formula, case, theory, remark, result
SiO₂(101) surface (α-cristobalite) bearing 4.9 OH/nm² as single silanols, "reaction O-SiHCl2* + H2O → O-SiHCl(OH)* + HCl (co-reactant's ligand exchange; following O-H* + SiHCl3 → O-SiHCl2* + HCl; the grafted Si is bonded to one O of the surface), cell cross-section 1.63 nm² parallel to the surface", transition-state theory on HSE06-D3(BJ)//r2SCAN+rVV10, r2SCAN+rVV10 missed its lab check on barriers, "lg(r/s⁻¹) per free surface site, gas → TS, 1 Torr, 100 °C 2.2; lg(r/s⁻¹) per free surface site, gas → TS, 1 Torr, 200 °C 2.1; lg(r/s⁻¹) per free surface site, gas → TS, 1 Torr, 300 °C 2.0; lg(r/s⁻¹) per free surface site, gas → TS, 1 Torr, 400 °C 2.0; base-10 logarithm of the rate constant (s⁻¹) at 100 °C, with the adsorbed state as the initial state 5.1; base-10 logarithm of the rate constant (s⁻¹) at 200 °C, with the adsorbed state as the initial state 6.6"
"diamond(100)-(2×1), with one H on each dimer atom", "etch step (*C)2(*CH)CH + H2O(g) → (*C)2CH(OH) + *CH2 (H2O breaking the C-C dimer bond), 1.01 nm² cell", transition-state theory on HSE06-D3(BJ)//r2SCAN+rVV10, r2SCAN+rVV10 missed its lab check on barriers; the saddle may be that of another motion, "common logarithm of the rate in s⁻¹ per empty site for crossing the barrier from the gas at 1 Torr and 25 °C -57.7; common logarithm of the rate in s⁻¹ per empty site for crossing the barrier from the gas at 1 Torr and 250 °C -31.2; common logarithm of the rate in s⁻¹ per empty site for crossing the barrier from the gas at 1 Torr and 600 °C -16.9; log10 of the forward rate constant (s⁻¹) at 25 °C, starting from the adsorbed reactant -51.4"
"hydroxylated α-Al2O3(0001), with 15.3 bridging OH per nm²", "reaction O-WCl4* + H2O → O-WCl3(OH)* + HCl (co-reactant's ligand exchange; following O-H* + WCl5 → O-WCl4* + HCl; the grafted W is bonded to one O of the surface), 1.37 nm² cell", transition-state theory on r2SCAN+rVV10, this method missed its lab check on barriers, "lg(r/s⁻¹) per free surface site, gas → TS, 1 Torr, 100 °C -0.6; lg(r/s⁻¹) per free surface site, gas → TS, 1 Torr, 200 °C -0.1; lg(r/s⁻¹) per free surface site, gas → TS, 1 Torr, 300 °C 0.2; lg(r/s⁻¹) per free surface site, gas → TS, 1 Torr, 400 °C 0.5; base-10 logarithm of the rate constant (s⁻¹) at 100 °C, with the adsorbed state as the initial state 1.2; base-10 logarithm of the rate constant (s⁻¹) at 200 °C, with the adsorbed state as the initial state 3.6"
hydrogen-terminated germanium (111) with one Ge-H bond per top-layer atom, "etch step (*Ge)GeCl3 + HF(g) → *GeH + GeCl3F(g) (HF breaking the last Ge-Ge back bond), computational cell spanning 1.25 nm² in the surface plane", transition-state theory on HSE06-D3(BJ)//r2SCAN+rVV10, r2SCAN+rVV10 missed its lab check on barriers, "common logarithm of the rate in s⁻¹ per empty site for crossing the barrier from the gas at 1 Torr and 25 °C -33.7; common logarithm of the rate in s⁻¹ per empty site for crossing the barrier from the gas at 1 Torr and 250 °C -18.1; common logarithm of the rate in s⁻¹ per empty site for crossing the barrier from the gas at 1 Torr and 600 °C -9.7; log10 of the forward rate constant (s⁻¹) at 25 °C, starting from the adsorbed reactant -27.9; log10 of the forward rate constant (s⁻¹) at 250 °C, starting from the adsorbed reactant -11.0"
3C-SiC(001)-2×1:H, "reaction AlCH3(g) + H* → AlH(CH3)* (insertion in a surface bond) at a surface Si atom, cell cross-section 1.52 nm² parallel to the surface", transition-state theory on rev-vdW-DF2//r2SCAN+rVV10, not checked against measurements, "lg(r/s⁻¹) per free surface site, gas → TS, 1 Torr, 1100 °C 1.5; lg(r/s⁻¹) per free surface site, gas → TS, 1 Torr, 1350 °C 1.8; lg(r/s⁻¹) per free surface site, gas → TS, 1 Torr, 1600 °C 2.0; base-10 logarithm of the rate constant (s⁻¹) at 1100 °C, with the adsorbed state as the initial state 10.2"
clean m-ZrO₂(001), "etch step NF3(g) → F (on 2 Zr) + NF2 (near the surface, with no covalent bond to it) (NF3 breaking its N-F bond), simulation cell with a 1.07 nm² cross-section parallel to the surface", transition-state theory on r2SCAN+rVV10, "not checked against measurements; the surface is metastable, as it has a lower form", "log10 of the pseudo-first-order rate constant in s⁻¹ per free site, from the gas at 1 Torr and 250 °C 4.8; log10 of the pseudo-first-order rate constant in s⁻¹ per free site, from the gas at 1 Torr and 600 °C 3.9; base-10 logarithm of the forward rate constant in s⁻¹ at 25 °C, with the adsorbed state as the initial state 10.4; base-10 logarithm of the forward rate constant in s⁻¹ at 250 °C, with the adsorbed state as the initial state 11.4; base-10 logarithm of the forward rate constant in s⁻¹ at 600 °C, with the adsorbed state as the initial state 12.0"
β-Si3N4(0001) with 6.0 OH and 6.0 NH per nm², "reaction O-H* + AlMe3 → O-AlMe2* + CH4 (first ligand exchange), 1.50 nm² cell", transition-state theory on RPBE//r2SCAN+rVV10, r2SCAN+rVV10 missed its lab check on barriers, "log_10 r for barrier crossing from the gas phase (r in s⁻¹ per unoccupied site, p = 1 Torr, T = 200 °C) -4.6; log_10 r for barrier crossing from the gas phase (r in s⁻¹ per unoccupied site, p = 1 Torr, T = 300 °C) -3.8; log_10 r for barrier crossing from the gas phase (r in s⁻¹ per unoccupied site, p = 1 Torr, T = 400 °C) -3.2"
"Si0.5Ge0.5(100)-(2×1), with one H on each dimer atom", "etch step (*Si)GeF3 + HF(g) → *SiH + GeF4(g) (HF breaking the last Ge-Si back bond; once the site has reacted with 2 HF), at the Ge that starts bonded to F at 1.73, F at 1.75, F at 1.75 and Si at 2.39 Å, whose 2.39 Å bond breaks, 1.22 nm² cell", transition-state theory on HSE06-D3(BJ)//r2SCAN+rVV10 with a ωB97M-V cluster correction, r2SCAN+rVV10 missed its lab check on barriers; one random arrangement of the alloy, "common logarithm of the rate in s⁻¹ per empty site for crossing the barrier from the gas at 1 Torr and 25 °C -29.6; common logarithm of the rate in s⁻¹ per empty site for crossing the barrier from the gas at 1 Torr and 250 °C -15.7; common logarithm of the rate in s⁻¹ per empty site for crossing the barrier from the gas at 1 Torr and 600 °C -8.2; log10 of the forward rate constant (s⁻¹) at 25 °C, starting from the adsorbed reactant -25.4; log10 of the forward rate constant (s⁻¹) at 250 °C, starting from the adsorbed reactant -9.2; log10 of the forward rate constant (s⁻¹) at 600 °C, starting from the adsorbed reactant -0.6"